DFT results

the gas-phase reaction Ni(CO)3(OH2) → Ni(CO)3 + H2O by PBE0-D3(BJ) -> reactant Ni-O distance to the leaving group 2.260 Å, total Wiberg-Mayer bond order to the leaving ligand 0.09, relaxed force constant of the bond that breaks 28 N/m, net charge on the dissociating ligand in the undissociated reactant from Bader analysis 0.05 e, vertical electronic dissociation energy (unrelaxed fragments) 40 kJ mol⁻¹